Simulation summary

## transformation of the adsorbed C(CH)CCCHCH ring into CHCCHCHCC* at the Si-terminated PtSi(011) surface (axes chosen so that b < a < c)
r²SCAN+rVV10//rev-vdW-DF2 results
remark: the same calculation in rev-vdW-DF2 missed its lab check
activation barrier from the adsorbed reactant: 2.75 eV

## polar orthorhombic (Pca21) ZrO2 with Sc on 3.12% of the cation sites and F on 1.56% of the anion sites, stress-free, one quasi-random Zr31ScO63F cell, uniform polarization reversal with the polar and spacer layers swapping roles
LDA results
remark: not checked against measurements
energy of the reversed state relative to the start, with the dopants left in place: 17.3 meV per formula unit
spontaneous polarization (half the charge switched along c): 55.3 μC/cm²

## amorphous 4:1:1 indium-gallium-zinc oxide, O atom (neighbours Ga at 1.91 Å (which has 4 O), Zn at 2.04 Å (4 O), In at 2.14 Å (5 O), In at 2.21 Å (6 O); 3.8 Å from the defect) at an O vacancy (charge +2; the missing O was bonded to 2 In, 1 Ga and 1 Zn; nearest metals Ga at 2.3 Å, In at 2.3 Å, In at 2.5 Å, Zn at 2.7 Å and In at 3.6 Å), convolved with a 1 eV broadening function, energies calibrated on the observed peak of ZnO
r²SCAN with half a core hole results
remark: such values missed their lab check; a learned potential made the glass; includes a lasting rearrangement of the glass
onset of the O K-edge absorption (where the cross-section reaches 0.25 Mb): 532.22 eV
centroid of the O K-edge absorption (over 528 to 548 eV): 539.00 eV
peak energy of the O K-edge absorption (1st of 4 peaks): 533.9 eV
peak energy of the O K-edge absorption (2nd of 4 peaks): 535.5 eV
peak energy of the O K-edge absorption (3rd of 4 peaks): 540.3 eV
peak energy of the O K-edge absorption (4th of 4 peaks): 545.1 eV

## an interstitial H2 molecule in amorphous In-Ga oxide (In:Ga = 3:1), mean over sites beside voids, Fermi level at the conduction band minimum, against H2 gas
DD-PBE0 results
remark: a learned potential made the glass; not checked against measurements
formation energy (charge 0, where H2 stays whole): 0.34 eV

## the gas-phase reaction LiCp → Li + Cp
ωB97M-V//PBE0-D3(BJ) results
remark: not checked against measurements
bond dissociation enthalpy at 298 K: 365.1 kJ/mol
Gibbs energy of reaction at 298 K and 1 bar: 320 kJ/mol
Gibbs energy of reaction at 500 K and 1 bar: 289 kJ/mol
Gibbs energy of reaction at 700 K and 1 bar: 259 kJ/mol

## wurtzite AlN with B on 8.33% of the cation sites and Y on 8.33% of the cation sites, stress-free, one quasi-random Al40B4Y4N48 cell
r²SCAN+rVV10 results
static permittivity perpendicular to c (at fixed strain): 9.36
static permittivity along c (at fixed strain): 10.70

## the reaction CH3N* → CH3* + N* on Ru(10-11)
rev-vdW-DF2 results
remark: this method missed its lab check
activation barrier from the adsorbed reactant: 1.68 eV

## Ge(111):H (1 H per top Ge), etch step (*Ge)3GeF + HF(g) + HF(g) → (*Ge)2GeF2 + *GeH + HF(g) (HF breaking the Ge-Ge back bond, with a second HF as the proton's relay), A_cell = 1.25 nm²
HSE06-D3(BJ)//r²SCAN+rVV10 with a ωB97M-V cluster correction results
remark: not checked against measurements
co-adsorption energy of both molecules before reaction (negative if bound): -0.84 eV
reaction energy (from the separated reactants to the separated products): 0.33 eV
reaction energy (from the separated reactants to the adsorbed products, before desorption): -0.03 eV
desorption energy of the gaseous product: 0.36 eV

## polar orthorhombic (space group No. 29) Hf0.5Zr0.5O2 co-substituted with La (3.12% of cation sites) and Y (3.12% of cation sites) plus compensating O-site vacancies (1.56% of O sites), stress-free, Hf15Zr15LaYO63 SQS supercell, one configuration
r²SCAN+rVV10 results
density: 8.076 g/cm³
effective polar phonon frequency: 300 cm-1

## amorphous 3:1:1 indium-gallium-zinc oxide, In atom (neighbours O at 2.11, 2.12, 2.17, 2.18 and 2.22 Å; nearest metal Ga at 3.00 Å; 2.24 Å from the defect) at an O vacancy (charge +1; the missing O was bonded to 4 In; nearest metals In at 2.1 Å, In at 2.2 Å, In at 2.6 Å, In at 2.6 Å and In at 3.7 Å)
HSE06 on r²SCAN geometries results
remark: a learned potential made the glass; the structure isn't a minimum in HSE06; it may ionize in a larger cell; this form is never the stable one in HSE06
net s spin on the atom (in its PAW sphere): 0.030 electrons
net p spin on the atom (in its PAW sphere): 0.019 electrons
net d spin on the atom (in its PAW sphere): 0.006 electrons

## GaN (0001) surface, 2×2, Ga adatoms, otherwise adsorbate-free, neutral Sn atom on Ga's site, in-plane supercell area 1.05 nm²
HSE06-D3(BJ)//r²SCAN+rVV10 results
remark: r2SCAN+rVV10 missed its lab check; the polar slab has an unscreened field
segregation energy from the fifth atomic layer to the top atomic layer (a site that bears an adatom) (negative if favourable): -2.30 eV
segregation energy from the fifth atomic layer to the top atomic layer (a threefold site) (negative if favourable): -2.16 eV
segregation energy from the fifth atomic layer to the third atomic layer (negative if favourable): -0.33 eV

## conversion of H2O2 and Si(OH)(SiH3)3 to H2O and Si(OH)(SiH3)2(OSiH3) in an aqueous medium, undissociated solutes at 1 mol L⁻¹ in pure water, no explicit solvent molecules
PBE0-D3(BJ)/SMD//B3LYP-D4 results
remark: checked against only a few measurements
Gibbs energy of reaction at 25 °C: -489.3 kJ/mol